Calculations on the gas-phase reaction Fe(iPr-amd)2 → Fe(iPr-amd) + iPr-amd (iPr-amd: N,N'-diisopropylacetamidinato) with ωB97M-V//PBE0-D3(BJ) (remark: not checked against measurements; a ground state's spin is unsure) yield a bond dissociation enthalpy at 298 K of 428.5 kJ mol⁻¹, a Gibbs free energy of reaction at 298 K and 1 bar of 365 kJ mol⁻¹, a Gibbs free energy of reaction at 500 K and 1 bar of 318 kJ mol⁻¹ and a Gibbs free energy of reaction at 700 K and 1 bar of 272 kJ mol⁻¹.

Calculations on a Cr-for-Zn substitution (Cr(Zn)) in O1 Zn1 (charge +2, spin 1, about C3v symmetry, nucleus: Zn with 4 O at 1.94 to 2.11 Å, 3.27 Å from the atom with the most spin, mean of 9 alike) with r2SCAN on HSE06 geometries yield a ⁶⁷Zn electric quadrupole coupling e²qQ/h of 23.5 MHz and a N↑ − N↓ in the atom's Voronoi cell of 0.004 electrons.

Calculations on the gas-phase reaction Bi(OtBu)3 → Bi(OH)(OtBu)2 + Me2C=CH2 with ωB97M-V//PBE0-D3(BJ) (remark: not checked against measurements) yield a heat of reaction at 298 K (ΔH, negative if exothermic) of 60.6 kJ mol⁻¹, a Gibbs free energy of reaction at 298 K and 1 bar of 3 kJ mol⁻¹, a Gibbs free energy of reaction at 500 K and 1 bar of -38 kJ mol⁻¹ and a Gibbs free energy of reaction at 700 K and 1 bar of -80 kJ mol⁻¹.

With r2SCAN+rVV10, we obtain for Na/Y co-substituted wurtzite ZnO with cation-site fractions of 4.17% Na and 4.17% Y (stress-free, Zn44Na2Y2O48 SQS supercell, one configuration, monodomain) a clamped-ion piezoelectric constant e33 of -0.63 C m⁻², a relaxed-ion minus clamped-ion piezoelectric constant e33 of 2.19 C m⁻² and a clamped-ion elastic constant C33 of 291 GPa.

Calculations on wurtzite Al0.75Sc0.25N doped with 8.33% B on the cation sites ((0001) film, equibiaxial strain 0%, one SQS realization, cell contents Al32Sc12B4N48) with DFT (PBEsol) (remark: not checked against measurements) yield a static dielectric constant in the c-plane, strain-clamped of 10.40 and a static k value along c at fixed strain of 13.02.

Calculations on the gas-phase dissociative electron attachment e⁻ + AsH2(SMe) → AsH2⁻ + SMe with CCSD(T)//ωB97X-D3(BJ) (remark: not checked against measurements) yield a 0 K thermochemical threshold energy of 1.19 eV.

With transition-state theory on r2SCAN+rVV10, we obtain for the reaction C2H5* → H* + C2H4(g) (β-hydride elimination; the group's β H atom goes to a surface As atom that is bonded to its site) at two bonded surface atoms (Ga-C2H5 and bare As) on otherwise unpassivated GaAs(110) surface (periodic surface cell, 1.35 nm²) (remark: not checked against measurements) a log10(k/s⁻¹) at 400 °C of 2.7, a log10(k/s⁻¹) at 550 °C of 4.5 and a log10(k/s⁻¹) at 700 °C of 5.8.

Calculations on SiH2Cl2 adsorbed on Si(100)-(2×1), with one Cl on each dimer atom (coverage 0.85 per nm², intact) with rev-vdW-DF2//r2SCAN+rVV10 (remark: not checked against measurements) yield an energy of adsorption, negative when adsorption is favorable of -0.22 eV.

With r2SCAN+rVV10 with HSE06 band edges, we obtain for a Hf-for-Mo substitution (Hf(Mo)) in hexagonal MoTe2 a no-phonon line energy for hole trapping by the defect in charge state -2 of 0.70 eV, an E_rel (h⁺ capture at q = -2) of 0.06 eV and an emission FWHM at 300 K for hole capture in charge state -2 of 0.13 eV.

Calculations on the reaction [C2H3O2]* + Ru(acac)2(CO)2 → [C2H3O2]Ru(acac)2(CO)* + CO (Ru(acac)2(CO)2 = bis(acetylacetonato)dicarbonylruthenium) at a full inhibitor layer of acetic acid (bound by AcOH + OH* → C2H3O2* + H2O; 3.4 per nm²) on amorphous SiO2 with 4.1 OH per nm² (1.45 nm² cell) with rev-vdW-DF2//r2SCAN+rVV10 (remark: not checked against measurements; an unconfirmed saddle; one patch of a glass that a learned potential made; the slab has a lower form) yield a transition-state level, with the zero of energy at the separated reactants of 1.44 eV.

Calculations on a Na-for-Al substitution (Na(Al)) in YAG (Y3Al5O12) (site 16a, first coordination shell 6 × O, average site–O distance 1.92 Å) with HSE06 hybrid DFT (remark: this charge state isn't settled) yield a nearest-neighbour Na–O distance, charge state +2 of 2.03 Å, a Δr(Na) from the lattice site, q = +2 of 0.60 Å, a nearest-neighbour Na–O distance, charge state 0 of 2.08 Å, a Δr(Na) from the lattice site, q = 0 of 0.29 Å, a nearest-neighbour Na–O distance, charge state -2 of 2.20 Å and a Δr(Na) from the lattice site, q = -2 of 0.00 Å.

With HSE06 (relaxed in HSE06) + transition-state theory with r2SCAN prefactors, we obtain for interstitial H in amorphous InGaZnO4 (cooled at 3 K/ps) (168-atom sample no. 4) (remark: a learned potential made the glass; the activation energy is too high, to judge by measurements) a log₁₀ Dq (cm² s⁻¹), q = +1, at 100 °C of -17.7, a log₁₀ Dq (cm² s⁻¹), q = +1, at 200 °C of -14.3, a log₁₀ Dq (cm² s⁻¹), q = +1, at 300 °C of -12.0 and a log₁₀ Dq (cm² s⁻¹), q = +1, at 400 °C of -10.4.

Calculations on benzaldehyde adsorbed on a-Si3N4 with 4.3 NH2/nm² and 4.3 NH/nm² (simulation cell cross-section 1.16 nm²) with ωB97M-V//r2SCAN+rVV10 (remark: not checked against measurements; one patch of a glass that a learned potential made; the slab has a lower form) yield a ΔE_ads for the molecularly adsorbed state (negative = stable) of -0.85 eV.

With r2SCAN+rVV10, we obtain for a vacuum-separated ZrO2 (011) slab containing 12 cation planes and constructed from the non-centrosymmetric orthorhombic structure (space group Pca2_1) (polar axis [001], positive face: F⁻ added, negative face: O → F, 1 each per 38 Å²) (remark: not checked against measurements) a γ_surf (mean of both faces, relative to the crystal and free HF and H2O at 0 K) of 1.12 J/m2, a relative energy (references: monoclinic P21/c bulk, free HF and free H2O, 0 K) of 256.2 meV per cation, a polymorph energy of the bulk from which the slab was cut, measured from the monoclinic (P21/c) bulk of 34.8 meV per cation and a vacuum level of the positively polarized surface relative to the negatively polarized surface of 2.08 eV.

Calculations on the aqueous reaction Si(NH2)3(NHCH3) + H3PO4 → CH3(NH2) + Si(NH2)3(OP(O)(OH)2) (undissociated molecules at 1 mol/L in pure water, no explicit solvent) with DLPNO-CCSD(T)/CBS//B3LYP-D4 plus ωB97M-V/SMD solvation (remark: checked against only a few measurements) yield a Gibbs free energy of reaction at 25 °C of -90.8 kJ mol⁻¹.

With ωB97M-V//r2SCAN+rVV10, we obtain for the reaction [C2H5O]* + Hf(NMe2)4 → NMe2* + [C2H5O]Hf(NMe2)3 (Hf(NMe2)4 = tetrakis(dimethylamido)hafnium) at a full inhibitor layer of ethanol (bound by EtOH + OH* → C2H5O* + H2O; 5.4 per nm²), less one molecule per cell, on amorphous Al2O3 with 7.2 OH per nm² (1.11 nm² cell) (remark: not checked against measurements; from a constrained structure, not a true saddle; one patch of a glass that a learned potential made; the slab has a lower form) a transition-state level, with the zero of energy at the separated reactants of 0.07 eV and an ETS − EIS, with the adsorbed state as initial state (IS) of 1.06 eV.